First-principles data

Task: estimate the r2SCAN+U result for LiNiGeO4 in Imma.
Answer: net magnetic moment 0.1 μB per atom

Q: What does DFT (r2SCAN) give for RhScCa2O6 in No. 14?
A: The net magnetic moment is 0.2 μB per atom.

Q: What does DFT (r2SCAN) give for UHg2 in P6/mmm?
A: The net magnetic moment is 0.0 μB per atom.

Task: estimate the DFT (r2SCAN) result for Co5ZrSi3 in No. 176.
Answer: net magnetic moment 0.2 μB per atom

Task: estimate the r2SCAN+U result for V3Fe2ZnO11 in No. 2.
Answer: net magnetic moment 0.0 μB per atom

Q: What does DFT (r2SCAN) give for Al4ZnTi4 in No. 139?
A: The net magnetic moment is 0.0 μB per atom.

Task: estimate the DFT (r2SCAN) result for AmBa2SbO6 in No. 148.
Answer: net magnetic moment 0.6 μB per atom

Task: estimate the DFT (r2SCAN) result for Sc3P in No. 63.
Answer: net magnetic moment 0.0 μB per atom

Q: What does r2SCAN+U give for K2AgFeF6 in Fm-3m?
A: The net magnetic moment is 0.0 μB per atom.

Q: What does DFT (r2SCAN) give for Ga2Pt8Mn in No. 12?
A: The net magnetic moment is 0.0 μB per atom.

Q: What does r2SCAN+rVV10 give for PaCeSe4 in No. 123?
A: The net magnetic moment is 0.2 μB per atom.

Task: estimate the DFT (r2SCAN) result for Cd3NaRb4F12 in No. 229.
Answer: net magnetic moment 0.1 μB per atom